Simulation summary

Task: estimate the TASK result for an O vacancy with added 2 F near the interface of monoclinic HfO2(001) on amorphous SiO2 (0.7 Å into the monoclinic HfO2 from interface 1) (remark: one site in one model; shallow levels aren't counted; includes a wider rearrangement of the stack).
Answer: stable charge with the Fermi level at the VBM of monoclinic HfO2 2 e and stable charge with the Fermi level at the CBM of monoclinic HfO2 0.00 e